DFT results

HISS gives a neutral Hf-on-Rh antisite in Hf3Rh2In3 in P31m (48-atom cell) an average DOS within approximately ±0.4 eV of the Fermi level of 0.374 states/eV per atom. r2SCAN gives Ge_Sn (site 2 of 2) in tetragonal NbPd12Sn3 in #123 (substituted fraction x = 1/6) an average DOS within approximately ±0.4 eV of the Fermi level of 0.346 states/eV per atom. optB88-vdW predicts that cubic Hf4Co7Ge6 in #229 has an average DOS within approximately ±0.4 eV of the Fermi level of 0.522 states/eV per atom. GFN1-xTB (tight binding) gives 2H-NbSe2 in P63/mmc an average DOS within approximately ±0.4 eV of the Fermi level of 1.121 states/eV per atom. PBEsol gives NiAs-type PtSn in P63/mmc an average DOS within approximately ±0.4 eV of the Fermi level of 0.370 states/eV per atom. PBEsol predicts that Mg_Sn in tetragonal La6SnBi in #123 (substituted fraction x = 1/4) has an average DOS within approximately ±0.4 eV of the Fermi level of 1.206 states/eV per atom. LDA predicts that Mo_Ta in trigonal TaSi2 (tantalum disilicide) in #153 (substituted fraction x = 1/9) has an average DOS within approximately ±0.4 eV of the Fermi level of 0.300 states/eV per atom. r2SCAN gives neutral V_La in tetragonal La2IrPt3Ga4 in #115 (30 atoms per supercell) an average DOS within approximately ±0.4 eV of the Fermi level of 0.517 states/eV per atom. r2SCAN+SOC gives Mg substituting for Ag (next to 10 Ag and 2 Al) in Ag2Al in P2/m (1 in 16) an average DOS within approximately ±0.4 eV of the Fermi level of 0.246 states/eV per atom. r2SCAN gives HfTi4C5 in I4/m an average DOS within approximately ±0.4 eV of the Fermi level of 0.138 states/eV per atom. HSE06 predicts that neutral V_Rh in trigonal Hf3Rh2NiGa3 in #157 (27 atoms per supercell) has an average DOS within approximately ±0.4 eV of the Fermi level of 0.397 states/eV per atom. PBEsol gives neutral V_Tl in monoclinic Tl2WCl4Br2 in #12 (36 atoms per supercell) an average DOS within approximately ±0.4 eV of the Fermi level of 0.773 states/eV per atom.